Computed values

Within DFT-PBEsol, a free-standing 2D crystal of ordered Zr<sub>0.5</sub>Ti<sub>0.5</sub>Te<sub>2</sub> (ε<sub>biax</sub> = -1.5% in plane) is found to have a total energy per atom referenced to zero strain of 4.300 meV per atom and an avg. in-plane σ<sub>2D</sub> (tension > 0) of -0.864 N/m. brookite (TiO<sub>2</sub>) (applied [010]–[001] shear of +3.6%) was studied in DFT-r2SCAN, where its total energy per atom referenced to zero strain equals 4.262 meV per atom and its shear stress τ equals 3.539 GPa.